Calculations on the reaction CNH2* → NH2* + C* on NiSi(010) with non-spin-polarized r2SCAN+rVV10//rev-vdW-DF2 in VASP (remark: the same calculation in rev-vdW-DF2 missed its lab check; these minima needn't be the lowest) yield a forward barrier from the local minimum just before the transition state of 0.519 eV and a reverse barrier from the local minimum just after the transition state of 1.476 eV.
Calculations on the SiBr3Cl* → SiBr2Cl* + Br* step on a HfSi(210) slab with non-spin-polarized r2SCAN+rVV10//rev-vdW-DF2 in VASP (remark: the same calculation in rev-vdW-DF2 missed its lab check; these minima needn't be the lowest) yield a forward barrier from the local minimum just before the transition state of 0.202 eV and a reverse barrier from the local minimum just after the transition state of 1.454 eV.
Calculations on the reaction cyclo[CH(SiI)CHCHCHCH]* → cyclo[CH(Si)CHCHCHCH]* + I* on ScSi(010) with non-spin-polarized r2SCAN+rVV10//rev-vdW-DF2 in VASP (remark: the same calculation in rev-vdW-DF2 missed its lab check; these minima needn't be the lowest) yield a forward barrier from the local minimum just before the transition state of 0.018 eV and a reverse barrier from the local minimum just after the transition state of 1.914 eV.
With non-spin-polarized r2SCAN+rVV10//rev-vdW-DF2 in VASP, we obtain for the CH3NH* → CH3N* + H* step on a Ni2Al3(10-11) slab (remark: the same calculation in rev-vdW-DF2 missed its lab check; these minima needn't be the lowest) a forward barrier from the local minimum just before the transition state of 1.215 eV and a reverse barrier from the local minimum just after the transition state of 0.659 eV.
Calculations on the CH3C(CH2)(CH3)N* → CH3C(CH2)CH3* + N* step on a Mo5Si3(110) slab with non-spin-polarized r2SCAN+rVV10//rev-vdW-DF2 in VASP (remark: the same calculation in rev-vdW-DF2 missed its lab check; these minima needn't be the lowest) yield a forward barrier from the local minimum just before the transition state of 1.058 eV and a reverse barrier from the local minimum just after the transition state of 0.304 eV.